{"formula": "Ni single atom + V_S(top) in free-standing 1T-HfS2 monolayer", "xc": "RPBE on r²SCAN+rVV10 geometries", "remark": "not checked against measurements", "penetration barrier from above, relative to the landing site [eV]": 1.83, "E_a for penetration of the sheet from below, from the landing site [eV]": 1.80}
{"formula": "amorphous phase of InGaZnO4 (270 K/ps quench)", "case": "Zn atom (bonded to 5 O at 1.94 to 2.31 Å), pristine, quenched model 8", "xc": "r²SCAN with semicore states", "remark": "such values missed their lab check; a learned potential made the glass; the sign means little, as η is near 1", "⁶⁷Zn quadrupole coupling C_Q (eQV_zz/h) [MHz]": 19.6}
{"formula": "gaseous C6HF4 (SMILES Fc1[c]cc(F)c(F)c1F)", "xc": "ωB97M-V//ωB97X-D3(BJ)", "remark": "not checked against measurements", "first adiabatic ionization energy [eV]": 9.45}
{"formula": "gaseous RhClF5", "xc": "ωB97M-V//ωB97X-D3(BJ)", "2S+1 (ground state)": 4}
{"formula": "Mg in place of Al at the 180° domain wall on (11-20) in wurtzite AlN", "case": "the armchair inversion boundary, charge -1, one defect per 107 Å² of wall", "xc": "r²SCAN+rVV10", "remark": "not checked against measurements; uncorrected for its images' field, which can attract the wall", "binding energy of the defect to the domain wall, positive for attraction [eV]": 0.019, "magnitude of the defect energy difference between the two domains [eV]": 0.000}
{"formula": "Si2N2O", "sg": "Cmc21", "case": "P on Si's site, charge -2, spin 1/2, about C1 symmetry, nucleus: P with 1 O at 1.63 Å and 1 N at 1.76 Å, part of the defect and with the most spin", "xc": "r²SCAN on HSE06 geometries", "remark": "this charge is never the stable one; the isotropic part lacks core polarization", "³¹P Fermi contact hyperfine constant [MHz]": 421, "dipolar ³¹P hyperfine coupling T (A∥ = A_iso + 2T) [MHz]": 297}
{"formula": "dissociation step *CCHCHCHC → *CHCHCHC + *C on the (111) facet of Ir", "xc": "harmonic transition-state theory on RPBE//rev-vdW-DF2", "log10 k_f(200 °C) in s⁻¹": -5.6, "log10 k_f(300 °C) in s⁻¹": -2.5, "log10 k_f(400 °C) in s⁻¹": -0.3, "log10 of the site-normalized backward rate constant in s⁻¹ at unit coverages, 300 °C": 4.4}
{"formula": "V_Ge near the interface of Si0.5Ge0.5 grown pseudomorphically on Si(001)", "case": "7.8 Å deep in Si0.5Ge0.5 from interface 1, site coordinated by 2 Ge and 2 Si", "xc": "TASK", "remark": "one site in one model; shallow levels aren't counted; a nearby site is lower; a lower state of another sort isn't counted", "thermodynamically stable charge state for E_F at the Si0.5Ge0.5 valence band maximum [e]": 0.00, "q(E_F = E_CBM), Si0.5Ge0.5 [e]": -2}